First-principles data

MACE-MPA-0 (machine-learned potential) gives rhombohedral MnFe₂Co (space group R3̄m, rhombohedral) (-2% uniaxial deformation along [112̄0]) a strain energy per atom of 1.462 meV/atom and a uniaxial stress σ (positive in tension) of -2.602 GPa.